DFT results

With optB86b-vdW, we obtain for ordered Ta$_3$Te$_{1.5}$S$_{0.5}$ (Amm2, orthorhombic) (remark: doubtful) an electronic density of states near the Fermi level (within about 0.2 eV) of 0.610 states/eV per atom.